{"compound": "ordered Sn0.75Ge0.25Se", "space_group": "#6", "method": "AK13", "calculated widest DOS gap near the Fermi level E_F [eV]": 1.292, "calculated E_gap (HOMO-LUMO) [eV]": 1.292}
{"compound": "WMoS3Se", "space_group": "Cm", "system": "neutral Se-on-S antisite (site 2 of 3), 36-atom cell, from the pure elements", "method": "r²SCAN+D3(BJ)", "E_f [eV]": 0.6}